Computed values

## MnFe2Co2Ni7 in Pmmm
MEAM (force field) results
lowest zone-center optical phonon frequency (negative if imaginary): 101.1 cm^-1

## tetragonal Th3Pb2 in P4/mbm, No. 127
SevenNet-l3i5 (machine-learned potential) results
lowest zone-center optical phonon frequency (negative if imaginary): 32.10 cm^-1

## monoclinic Ti2InCN2 in Cm, No. 8
PET-OMat-S (machine-learned potential) results
lowest zone-center optical phonon frequency (negative if imaginary): 100.4 cm^-1

## hexagonal NbWS4 in P-6m2, No. 187, (0001) biaxial strain, ε = +0.5%
GFN1-xTB (tight binding) results
lowest zone-center optical phonon frequency (negative if imaginary): 14.74 cm^-1

## tetragonal KLaZr2O6 in P4/mmm, No. 123
DFT (PBE) results
lowest zone-center optical phonon frequency (negative if imaginary): -86.57 cm^-1
mean electronic dielectric constant ε∞: 4.743
directionally averaged long-wavelength refractive index: 2.178
refractive index difference ne − no: -0.025

## orthorhombic V2O5 in Cmmm, No. 65
MACE-MPA-0 (machine-learned potential) results
lowest zone-center optical phonon frequency (negative if imaginary): -391.4 cm^-1

## tetragonal NaMgAs in P4/nmm, No. 129, -0.5% strain applied along the [100] axis
r2SCAN meta-GGA results
lowest zone-center optical phonon frequency (negative if imaginary): 81.89 cm^-1
mean electronic dielectric constant ε∞: 6.656
directionally averaged long-wavelength refractive index: 2.580

## fluorite-type Al2Cu in Fm-3m, -3% biaxial strain in the (001) plane, other dimensions held
EAM (force field) results
lowest zone-center optical phonon frequency (negative if imaginary): 344.2 cm^-1

## δ-TiH2 in Fm-3m, No. 225, +2.4% strain applied along the [111] axis
DFT-LDA results
lowest zone-center optical phonon frequency (negative if imaginary): 1116 cm^-1

## trigonal HfWC in P3m1, No. 156
PET-OMat-S (machine-learned potential) results
lowest zone-center optical phonon frequency (negative if imaginary): 118.9 cm^-1

## Al5C3N in P63/mmc, +2% uniaxial strain along [0001], other dimensions held
DFT (PBEsol) results
lowest zone-center optical phonon frequency (negative if imaginary): 84.82 cm^-1
mean electronic dielectric constant ε∞: 7.346
directionally averaged long-wavelength refractive index: 2.710
refractive index difference ne − no: 0.189

## GeSi3 in P3m1, -1.6% uniaxial strain along [0001]
DFT (PBEsol) results
lowest zone-center optical phonon frequency (negative if imaginary): 73.35 cm^-1

## rutile IrO2, (001) biaxial strain, ε = -1.5%
DFT (PBEsol) results
lowest zone-center optical phonon frequency (negative if imaginary): 159.4 cm^-1

## h-BN in P63/mmc, No. 194, (0001) biaxial strain, ε = +2%
rev-vdW-DF2 results
lowest zone-center optical phonon frequency (negative if imaginary): 41.13 cm^-1

## anatase TiO2 in I41/amd, No. 141, (110) biaxial strain, ε = -2%
PET-OMat-S (machine-learned potential) results
lowest zone-center optical phonon frequency (negative if imaginary): 100.3 cm^-1

## tetragonal TaRuCoPt in P4mm, No. 99
PET-OMat-S (machine-learned potential) results
lowest zone-center optical phonon frequency (negative if imaginary): 107.1 cm^-1

## hexagonal Zn5C2Te in P-62m, No. 189
BLYP+D3 results
lowest zone-center optical phonon frequency (negative if imaginary): 55.94 cm^-1

## cubic NiPd3 in Pm-3m, No. 221
DFT (PBEsol) results
lowest zone-center optical phonon frequency (negative if imaginary): 153.5 cm^-1

## Ge4Sb2BrI in Cm
PET-MAD-S 1.6 (machine-learned potential) results
lowest zone-center optical phonon frequency (negative if imaginary): 44.17 cm^-1

## Ti2NiAl5 in P2
EAM (force field) results
lowest zone-center optical phonon frequency (negative if imaginary): 100.3 cm^-1

## wurtzite GaAs in P63mc
PBEsol+D3(BJ) results
lowest zone-center optical phonon frequency (negative if imaginary): 52.75 cm^-1

## tetragonal PtCuAl2 in P4/mmm, No. 123
r2SCAN meta-GGA results
lowest zone-center optical phonon frequency (negative if imaginary): 96.75 cm^-1

## orthorhombic WTi3Si4 in Pmm2, No. 25
PET-MAD-S 1.6 (machine-learned potential) results
lowest zone-center optical phonon frequency (negative if imaginary): 72.56 cm^-1

## rhombohedral ZrMoN2 in R-3m, No. 166
PET-OMat-S (machine-learned potential) results
lowest zone-center optical phonon frequency (negative if imaginary): 97.51 cm^-1

## trigonal In6P5As in P3m1, No. 156
GFN1-xTB (tight binding) results
lowest zone-center optical phonon frequency (negative if imaginary): 25.58 cm^-1

## WSe3 in Pm-3m
DFT (PBE) results
lowest zone-center optical phonon frequency (negative if imaginary): -50.98 cm^-1

## Cd2SSe in R3m
DFT (PBE) results
lowest zone-center optical phonon frequency (negative if imaginary): 38.28 cm^-1

## tetragonal ordered Hf0.5Zr0.5O2 in P-4m2, No. 115, (100) biaxial strain, ε = -3%
DFT (PBEsol) results
lowest zone-center optical phonon frequency (negative if imaginary): 72.94 cm^-1
mean electronic dielectric constant ε∞: 5.466
directionally averaged long-wavelength refractive index: 2.338

## orthorhombic Ga4Al2P5As in Pmm2, No. 25
GFN1-xTB (tight binding) results
lowest zone-center optical phonon frequency (negative if imaginary): 55.31 cm^-1

## orthorhombic ScHO2 in Cmc21, No. 36, at a pressure of 2 GPa
r2SCAN+D3(BJ) results
lowest zone-center optical phonon frequency (negative if imaginary): 171.7 cm^-1

## rhombohedral InSe
SevenNet-0+D3(BJ) (machine-learned potential) results
lowest zone-center optical phonon frequency (negative if imaginary): 15.89 cm^-1

## cubic AlN in Fm-3m, No. 225, biaxially strained by +1.6% in the (111) plane, cell otherwise fixed
PBE+D4 results
lowest zone-center optical phonon frequency (negative if imaginary): 438.4 cm^-1